Calculations on arsenic vacancy near the Al2O3/In0.5Ga0.5As(110) interface (d = 3.1 Å from interface 1 on the In0.5Ga0.5As side, upper In0.5Ga0.5As (110) face contacting Al2O3, 2×Ga + 2×In coordination) with HISS (remark: one site in one model; includes a wider rearrangement of the stack; not converged with the cell's size; the same calculation in HSE06 missed its lab check) yield a defect transition level (+1/0) above EV of In0.5Ga0.5As of 0.66 eV and a defect transition level (0/-1) above EV of In0.5Ga0.5As of 0.71 eV.